DFT results

- CsAu [Cmcm, no. 63]: DFT-r2SCAN electron mass (along c) 0.25 m_e, electron mass (along b) 0.25 m_e, electron mass (along a) 0.40 m_e
- CsCuHgSe2 [Cmme, no. 67]: r2SCAN+rVV10 electron mass (along b) 0.24 m_e, electron mass (along a) 0.38 m_e, electron mass (along c) 0.44 m_e
- SrBi2S4 [R-3m, no. 166]: r2SCAN+rVV10 electron mass (in the ab plane) 0.22 m_e
- Rb2CuCoF6 [Cmmm, no. 65]: r2SCAN+U electron mass (along a) 3.3 m_e, electron mass (along c) 6.8 m_e